Calculated properties

When a silicon-on-aluminum substitution in AgHg2AlS4 (I-42m) is calculated with HSE06 hybrid DFT, the (0/1+) thermodynamic transition level above the valence band edge is 1.57 eV and the (0/1+) thermodynamic transition level below the conduction band edge is 0.00 eV.
We ran r2SCAN meta-GGA on the (100) surface of ScRu3C (Pm-3m) (ending in Ru2C over ScRu and, on the other side, ending in ScRu over Ru2C) and found that its surface energy γ̄ (mean of top and bottom surfaces) is 2.49 J m-2 and its azimuthally averaged mean surface stress (tensile > 0) is 2.5 N/m.